We ran r2SCAN meta-GGA on Ba2MgO6Po (No. 225) and found that its shear modulus G is 75 GPa and its Young's modulus (Y) is 185 GPa. When ramsdellite MnO2 (No. 62) is calculated with r2SCAN+U, the shear modulus G is 83 GPa and the Young's modulus (Y) is 211 GPa. We ran r2SCAN meta-GGA on Ac3BO6 (No. 36) and found that its shear modulus G is 24 GPa and its Young's modulus (Y) is 65 GPa. We ran r2SCAN meta-GGA on Ni5Ta (No. 216) and found that its shear modulus G is 117 GPa and its Young's modulus (Y) is 304 GPa. When NiFeTi3Mo17S39 (P1) is calculated with r2SCAN meta-GGA, the shear modulus G is 29 GPa and the Young's modulus (Y) is 73 GPa. When Al8LiO18RbV2 (No. 164) is calculated with r2SCAN meta-GGA, the shear modulus G is 39 GPa and the Young's modulus (Y) is 98 GPa. We ran r2SCAN meta-GGA on GeNa2O24P6Sb2Sr (No. 146) and found that its shear modulus G is 39 GPa and its Young's modulus (Y) is 101 GPa. When Ba3BrCa4ClH12 (No. 174) is calculated with r2SCAN meta-GGA, the shear modulus G is 27 GPa and the Young's modulus (Y) is 65 GPa.